Within DFT-r2SCAN, Ni<sub>Au</sub> (next to 9 Au and 1 In) in Au<sub>5</sub>In (P4/mmm) (on 1 of 20 sublattice sites) is found to have a substitution energy of 0.56 eV. Hf<sub>3</sub>N<sub>8</sub>Sc<sub>4</sub>Zr (R-3m) was studied in HISS, where its density of states within about 0.4 eV of the Fermi level equals 0.183 states/eV per atom. Neutral N<sub>i</sub> in Al<sub>2</sub>C<sub>2</sub>CrHf<sub>3</sub> (P3m1) (32-site supercell, all Δμ = 0 relative to the elemental phases) was studied in mBEEF (remark: doubtful: it includes the strain energy of another functional's geometry), where its defect formation energy equals -1.56 eV. A vanadium-on-cadmium substitution in NaCl-type cadmium sulfide (x_V = 3.7%) was studied in DFT-PBEsol (remark: doubtful: the moment doesn't fit the electron count, so bands are partly filled on this k-mesh), where its net spin moment of the cell equals 2.25 μB and its largest spin moment on one atom equals 2.022 μB. Within DFT-r2SCAN, a neutral Ga vacancy in MoNi9Ga2 (P4/mmm) (48-atom cell, from the pure elements) is found to have a defect formation energy of 3.03 eV. Within DFT-r2SCAN, neutral v<sub>Si</sub> (3-fold site) in CaCu<sub>4</sub>La<sub>2</sub>Si<sub>4</sub> (Immm) (33-atom simulation cell) is found to have a density of states within about 0.4 eV of the Fermi level of 0.431 states/eV per atom. Within r²SCAN+rVV10, Au<sub>Cu</sub> in Al<sub>3</sub>BaCu<sub>2</sub> (Cmcm) (on 1 of 8 sublattice sites) is found to have a substitution energy of -0.64 eV. Cd<sub>5</sub>S<sub>4</sub>Se (I-4) was studied in DFT (LDA), where its calculated smallest direct gap equals 0.650 eV. Within DFT-HSE06, neutral v<sub>O</sub> (site 1 of 3) in CaO<sub>6</sub>Pb<sub>2</sub>Ru (P2<sub>1</sub>/c) (40-atom simulation cell) is found to have a density of states within about 0.4 eV of the Fermi level of 0.119 states/eV per atom, a spin polarisation near the Fermi level of 92.41 %, a net spin moment of the cell of 10 μB and a largest spin moment on one atom of 1.677 μB. Within DFT-HSE06, neutral Sn<sub>i</sub> in Sn<sub>4</sub>TaTi (I4/mcm) (24-site supercell, all Δμ = 0 relative to the elemental phases) (remark: doubtful: it includes the strain energy of another functional's geometry) is found to have a defect formation energy of 2.03 eV. Pb<sub>Nb</sub> in fergusonite yttrium niobate (C2/c) (on 1 of 4 sublattice sites) was studied in AK13, where its net spin moment of the cell equals 1 μB and its largest spin moment on one atom equals 0.204 μB. Within DFT-r2SCAN, a neutral Al-on-Zr antisite in Zr2Al2Si2C5 (R-3m) (33-atom cell, from the pure elements) is found to have a defect formation energy of 2.53 eV.